Computed values

Formula	Symmetry	System	Functional	Average DOS within approximately ±0.2 eV of the Fermi level [states/eV per atom]
MgScCu$_2$(110) surface	Fm$\bar{3}$m, no. 225	slab thickness = 4.5 Å	HSEsol	0.789
MgZrAl(10$\bar{1}$0) surface	P$\bar{6}$2m, no. 189	slab thickness = 6.8 Å	HSE	0.783